## cubic WTe2 (space group Pa-3)
LDA results
remark: doubtful: it includes the strain energy of another functional's geometry
energy relative to the 2H phase: 475.2 meV/atom

## 3R-WS2 (space group R3m)
PBE+D3(BJ) results
energy relative to the 2H phase: 0.37 meV/atom